Computed values

## MgZnO2 (Cm), (010) surface, 6.5 Å film
DFT-LDA results
remark: doubtful: it includes the strain energy of another functional's geometry
surface energy: 1.4 J/m^2

## rhombohedral silver indium telluride (AgInTe<sub>2</sub>) (R-3m, no. 166), (11-20) surface plane, t<sub>film</sub> = 4.2 Å
r2SCAN meta-GGA results
remark: doubtful: it includes the strain energy of another functional's geometry
surface energy: 0.2 J/m^2

## orthorhombic sodium lithium gallium arsenide Na<sub>2</sub>LiGaAs<sub>2</sub> (110) (Cmce, no. 64), t<sub>film</sub> = 13.9 Å
PBE+D3(BJ) results
remark: doubtful: it includes the strain energy of another functional's geometry
surface energy: 0.7 J/m^2

## tetragonal ditantalum silicide (Ta<sub>2</sub>Si) (I4/mcm, no. 140), (101) surface plane, t<sub>film</sub> = 3.9 Å
DFT (PBE) results
remark: doubtful: it includes the strain energy of another functional's geometry
surface energy: 2.5 J/m^2

## KCuS2 (Cmcm), (100) surface, 10.8 Å film
DFT (PBEsol) results
surface energy: 0.2 J/m^2

## Au3Cu (Pm-3m), (111) surface, 6.9 Å film
DFT (PBEsol) results
surface energy: 1.1 J/m^2

## hexagonal intermetallic Mn<sub>3</sub>Sn (0001) (P6<sub>3</sub>/mmc, no. 194), t<sub>film</sub> = 8.6 Å
DFT (PBE) results
surface energy: 1.5 J/m^2

## rocksalt barium monoxide (001), t<sub>film</sub> = 14.0 Å
DFT (PBE) results
remark: doubtful: it includes the strain energy of another functional's geometry
surface energy: 0.3 J/m^2

## rhombohedral intermetallic CoAg (11-20) (R-3m, no. 166), t<sub>film</sub> = 5.4 Å
DFT (PBE) results
surface energy: 1.1 J/m^2

## tetragonal germania (100), t<sub>film</sub> = 20.1 Å
SCAN results
remark: doubtful: it includes the strain energy of another functional's geometry
surface energy: 1.3 J/m^2

## tetragonal titanium vanadium oxide TiVO<sub>4</sub> (100) (P-42<sub>1</sub>m, no. 113), t<sub>film</sub> = 9.1 Å
r²SCAN+rVV10 results
remark: doubtful: it includes the strain energy of another functional's geometry
surface energy: 0.9 J/m^2

## keatite (SiO2) (P43212), (001) surface, 9.1 Å film
PW91 results
remark: doubtful: it includes the strain energy of another functional's geometry
surface energy: 1.8 J/m^2
measured: SiO2 (phase not stated): mean surface energy = 0.287 J/m²